Simulation summary

Hf3NbAl2C2 (P3m1) by MACE-MPA-0 (machine-learned potential) => formation enthalpy -0.7 eV atom⁻¹
Hf3Ga3AlTl5 (F222) by BEEF-vdW => formation enthalpy 0.1 eV atom⁻¹
Fe2Rh2Pt5 (Fmmm) by r2SCAN meta-GGA => formation enthalpy -0.2 eV atom⁻¹
CoPt2 (Cmcm) by r²SCAN-L (remark: doubtful: it includes the strain energy of another functional's geometry) => formation enthalpy 0.0 eV atom⁻¹
In3PAs2 (Pm) by PET-OMat-S (machine-learned potential) => formation enthalpy -0.2 eV atom⁻¹
ScTeSe (Cmcm) by rMS-RPBEl (remark: doubtful: it includes the strain energy of another functional's geometry) => formation enthalpy -1.2 eV atom⁻¹
CsHg2GaSe4 (I222) by r²SCAN+SOC (remark: doubtful: it includes the strain energy of another functional's geometry) => formation enthalpy -0.7 eV atom⁻¹
Y3PdIn2Al3 (P-62m) by DFT (PBEsol) => formation enthalpy -0.7 eV atom⁻¹
CdZn3Se2Te2 (P3m1) by rMS-RPBEl (remark: doubtful: it includes the strain energy of another functional's geometry) => formation enthalpy -0.5 eV atom⁻¹
TaMoN (R3m) by DFT (PBEsol) => formation enthalpy -0.6 eV atom⁻¹
BeZn3Se3S (R3m) by r2SCAN meta-GGA => formation enthalpy -0.9 eV atom⁻¹
nickel selenide (P-3m1) by rVV10 => formation enthalpy -0.2 eV atom⁻¹ [experiment: NiSe (phase not stated): formation enthalpy -14.1 kcal/mol (298 K)]